Simulation summary

[DFT-LDA] CdHgSe2 (space group P-4m2), 1 + 1 superlattice: Voigt–Reuss–Hill shear modulus = 15.55 GPa, isotropic Young's modulus in the Voigt–Reuss–Hill (VRH) scheme = 42.83 GPa, ν_H = 0.377, longitudinal wave speed c_L in a polycrystal = 3.329 km/s, v_t (polycrystal) = 1.479 km/s, elastic-constant Debye temperature T_D = 164.6 K
[r2SCAN meta-GGA] CrV4 (space group R-3m, no. 166): lattice parameter along the a axis = 4.161 angstrom, c-axis length = 12.83 angstrom, theoretical density = 6.621 g/cm3, ⟨d_NN⟩ = 2.507 angstrom, mean interatomic distance between vanadium and its 8 nearest neighbouring atoms = 2.564 angstrom
[DFT-LDA] WRe4Al (space group F-43m): near-Fermi-level density of states (DOS, window half-width ≈ 0.4 eV) = 0.821 states/eV per atom
[r2SCAN meta-GGA] Zn2C3 (space group C2/m, no. 12) (remark: doubtful): electron band mass = 0.81 mₑ
[LDA (VWN)] Po2Bi2S, sheet, two layers, parallel, Po over S: calculated lowest direct bandgap = 0.537 eV
[SevenNet-0 (machine-learned potential)] Ir10TiTa (space group Pmma, no. 51), 2 + 2 superlattice: atomic volume = 14.8 Å³/atom
[PET-OMat-S (machine-learned potential)] ordered Mg0.5Zn0.5PbBi2 (space group P4/mmm, no. 123), 1 + 1 superlattice: ΔH_f = 0.07 eV/atom
[DFT (PBEsol)] Cs2AgCuTe2 (space group P-6m2): ΔH_f = -0.56 eV/atom
[r²SCAN+D3(BJ)] ZrSeHI, sheet, two layers, parallel, Se over Zr: calculated electronic band gap = 0.55 eV
[MS-B86bl] LN-type SnZnO3: electron band mass = 0.20 mₑ
[HSE06 hybrid DFT] Ti2Ru3BiSb (space group R3m), 2 + 2 superlattice: calculated electronic band gap = 1.07 eV
[DFT (PBEsol)] BiTeSe (space group C2/m, no. 12): Voigt–Reuss–Hill shear modulus = 13.34 GPa, isotropic Young's modulus in the Voigt–Reuss–Hill (VRH) scheme = 34.78 GPa, ν_H = 0.303, longitudinal wave speed c_L in a polycrystal = 2.537 km/s, v_t (polycrystal) = 1.348 km/s, elastic-constant Debye temperature T_D = 142.2 K
[AM05] CuZn3MnZr (space group R3m, no. 160): near-Fermi-level density of states (DOS, window half-width ≈ 0.4 eV) = 0.616 states/eV per atom, degree of spin polarisation around E_F = -82.34 %, highest spin magnetic moment among all atomic sites = 2.677 Bohr magnetons
[DFT (PBEsol)] ordered YSn0.5Ge0.5 (space group Amm2, no. 38), 1 + 1 superlattice: atomic volume = 24.3 Å³/atom
[DFT (PBEsol)] NiCoLa2 (space group P-3m1, no. 164), 3 + 3 superlattice: theoretical density = 7.600 g/cm3, ⟨d_NN⟩ = 2.630 angstrom, lattice parameter along the a axis = 4.552 angstrom, c-axis length = 14.44 angstrom, mean interatomic distance between cobalt and its 2 nearest neighbouring atoms = 2.383 angstrom, mean interatomic distance between nickel and its 2 nearest neighbouring atoms = 2.431 angstrom
[PBEsol+D3(BJ)] Sb (space group I41/amd): near-Fermi-level density of states (DOS, window half-width ≈ 0.4 eV) = 0.520 states/eV per atom
[r2SCAN meta-GGA] Pt2SrGeSi (space group P4/nmm, no. 129): ΔH_f = -0.93 eV/atom
[HSE06 hybrid DFT] AgCu6In (space group P-6m2): calculated electronic band gap = 0.00 eV
[r2SCAN meta-GGA] BiPd2Rh2La2SbAs2 (space group P4mm, no. 99), 1 + 1 superlattice: near-Fermi-level density of states (DOS, window half-width ≈ 0.4 eV) = 0.415 states/eV per atom
[r2SCAN meta-GGA] ordered PtPdNiAl0.5Ga0.5 (space group Pmmm, no. 47), 1 + 1 superlattice: net magnetization = 0.21 μ_B/atom
[HSE06 hybrid DFT] wurtzite GaP (space group P6_3mc, no. 186): B_0 = 89 GPa [experimental value: GaP (zincblende, F-43m): bulk modulus = 88.7 GPa]
[DFT (PBEsol)] Nb4P2BN (space group P-6m2, no. 187), 2 + 2 superlattice: theoretical density = 7.070 g/cm3, ⟨d_NN⟩ = 2.306 angstrom, lattice parameter along the a axis = 3.288 angstrom, c-axis length = 23.00 angstrom, mean interatomic distance between nitrogen and its 6 nearest neighbouring atoms = 2.190 angstrom, mean interatomic distance between boron and its 6 nearest neighbouring atoms = 2.264 angstrom
[rVV10] CdI2-type HfTe2: near-Fermi-level density of states (DOS, window half-width ≈ 0.4 eV) = 0.284 states/eV per atom, Voigt–Reuss–Hill shear modulus = 19.51 GPa, isotropic Young's modulus in the Voigt–Reuss–Hill (VRH) scheme = 47.85 GPa, elastic stiffness constant C11 = 72.86 GPa, elastic stiffness constant C12 = 15.36 GPa, elastic stiffness constant C13 = 13.62 GPa
[SOGGA] Ni4Si (space group Cmmm, no. 65): ΔH_f = -0.23 eV/atom